Simulation summary

crystal	symmetry	case	theory	remark	result
NiCo2AgF8	-	slab model of the (010) surface, around 10 Å in thickness, indices relative to the ordered structure's axes, outermost F exchanged for Cl	DFT-HSE06	-	net magnetic moment μ 0.75 μB/atom
Al7Ti6	R-3m	Zn-for-Al substitution (Zn_Al) (6-fold site), 1 of 28 replaced	DFT-r2SCAN	-	density of states within about 0.4 eV of the Fermi energy 0.591 states/eV per atom
In4NPAs2	P-42m	neutral In-site vacancy (V_In), 32 atoms/cell	N12	-	density of states within about 0.4 eV of the Fermi energy 0.369 states/eV per atom
AlAg	P21/m	-	DFT-r2SCAN	-	density of states within about 0.2 eV of the Fermi energy 0.221 states/eV per atom
NiHf2P	P-1	As-for-P substitution (As_P), 1 of 8 replaced	DFT-PBEsol	-	density of states within about 0.4 eV of the Fermi energy 0.648 states/eV per atom
cobalt phosphosulfide (CoPS)	P21/c	(010) surface, 10.7 Å thick film	r2SCAN+rVV10	-	VBM depth below vacuum 5.18 eV
rock-salt indium monoselenide	Fm-3m	W-for-In substitution (W_In), 1 of 16 replaced	MS1	-	density of states within about 0.4 eV of the Fermi energy 0.372 states/eV per atom
Y3ScAg2	P4/mmm	(101) surface, 10.2 Å film	r2SCAN+D3(BJ)-ATM	-	specific surface energy 1.33 J/m^2
BiSb3Se4Te2	Cm	nanosheet, thickness 1 layer	HSE06+D3	-	average nearest-neighbor distance 2.780 Å; thickness excluding van der Waals radii 7.270 Å; a-axis length 4.093 Å; b 7.176 Å
ZnHf5	Cmmm	-	PET-OMat-S (machine-learned potential)	without LO-TO splitting	top zone-centre optical mode 145 cm^-1
Sc5Ag4Al	P4/mmm	(110) surface, 9.6 Å film	r2SCAN+D3(BJ)	-	work function Φ 3.74 eV
Al3CrLa2 (10-10)	P63/mmc	4.9 Å thick film	DFT-PBEsol	-	work function Φ 2.81 eV
MgIn2Se4	P-42m	neutral In vacancy, 28-atom cell	DFT (LDA)	-	total spin magnetic moment of the cell 1 Bohr magnetons; maximum site-projected spin moment 0.187 Bohr magnetons
VMnInF6 (11-20)	P312	11.0 Å thick film	PBEsol+U	-	electron affinity (EA) 3.73 eV
ordered Cs0.5K0.5O	C2/c	Ca-for-K substitution (Ca_K), 1 of 8 replaced	DFT (LDA)	doubtful	total spin magnetic moment of the cell 0.003 Bohr magnetons; maximum site-projected spin moment 0.001 Bohr magnetons
Y4SeS2	R-3m	(10-11) surface, 16.6 Å film	BEEF-vdW	-	density of states within about 0.2 eV of the Fermi energy 0.651 states/eV per atom